Computed values

[HSE06] amorphous indium zinc oxide (In:Zn = 5:1 in atomic ratio) with interstitial oxygen, at a site where it rests at charge 0 as a peroxide ion, with O bonded to Zn at 1.98 Å, Zn at 2.05 Å, In at 2.22 Å, and O bonded to Zn at 2.01 Å, In at 2.42 Å, In at 2.44 Å (remark: a learned potential made the glass; not checked against measurements, and a related check on crystals missed; a single hole may be bound too weakly; one site in one model): E_c − ε(0/−) = -0.14 eV, ε(0/−) − E_v = 2.05 eV
[HSE06] O-site Cl dopant in amorphous InGaZnO (In/Ga/Zn = 2/1/2), O site with d(O–Zn) = 2.01 Å and d(O–In) = 2.08, 2.19, 2.24 Å in the defect-free cell (remark: a learned potential made the glass; not checked against measurements; one site in one model; the ion has left its site, so it's more like an interstitial near a neutral vacancy): E_c − ε(+/−) = -0.48 eV
[DD-PBE0] N on O's site in amorphous In-Ga-Zn oxide (In:Ga:Zn = 1:1:2), at an O site originally bonded to Zn at 1.97 Å, In at 2.12 Å, In at 2.17 Å, In at 2.30 Å (remark: a learned potential made the glass; not checked against measurements, and a related check on crystals missed; a single hole may be bound too weakly; one site in one model): E_c − ε(+/0) = 1.27 eV, E_c − ε(0/−) = 1.55 eV, ε(+/0) − E_v = 2.18 eV, ε(0/−) − E_v = 1.90 eV
[HISS] peroxide defect formed by hole self-trapping (charge state +2) in amorphous In-Ga-Zn-O (In:Ga:Zn = 1:3:2), on atoms within a few Å of an O site at the top of the valence band, originally bonded to Zn at 1.93 Å, Zn at 2.07 Å, In at 2.09 Å, Zn at 2.14 Å (remark: a learned potential made the glass; not checked against measurements, and a related check on crystals missed; one site in one model): E_c − ε(2+/0) = 2.72 eV, ε(2+/0) − E_v = 1.16 eV
[HSE06] F-for-O substitution in amorphous In-Ga oxide with 1 In to every 2 Ga, O site, originally CN = 3 with r(O–Ga) = 1.87, 1.88, 2.04 Å (remark: a learned potential made the glass; not checked against measurements; one site in one model): E_c − ε(+/−) = -0.65 eV
[r2SCAN] interstitial O in amorphous In-Zn oxide (In:Zn = 1:3), at a site where it rests at charge 0 as a peroxide ion, with O bonded to Zn at 1.98 Å, Zn at 2.04 Å, Zn at 2.42 Å, and O bonded to Zn at 1.98 Å, Zn at 2.04 Å (remark: a learned potential made the glass; not checked against measurements, and a related check on crystals missed; a single hole may be bound too weakly; one site in one model): E_c − ε(0/−) = 0.04 eV, E_c − ε(−/2−) = 0.36 eV, ε(0/−) − E_v = 0.93 eV, ε(−/2−) − E_v = 0.61 eV
[HISS] O at an interstitial site in amorphous In-Ga-Zn oxide (In:Ga:Zn = 5:1:3 at. ratio), at a site where it rests at charge 0 as a peroxide ion, with O bonded to In at 2.17 Å, In at 2.21 Å, and O bonded to Zn at 2.00 Å, Zn at 2.07 Å, Zn at 2.19 Å (remark: a learned potential made the glass; not checked against measurements, and a related check on crystals missed; a single hole may be bound too weakly; one site in one model): E_c − ε(0/−) = 1.22 eV, E_c − ε(−/2−) = 1.48 eV, ε(0/−) − E_v = 1.83 eV, ε(−/2−) − E_v = 1.56 eV
[HISS] nitrogen-on-oxygen substitutional defect in InGaZnO4 (amorphous, 270 K/ps cooling), O site originally coordinated by two Ga at 1.90 and 2.04 Å and two In at 2.12 and 2.30 Å (remark: a learned potential made the glass; not checked against measurements, and a related check on crystals missed; one site in one model): E_c − ε(+/−) = 0.89 eV, ε(+/−) − E_v = 2.61 eV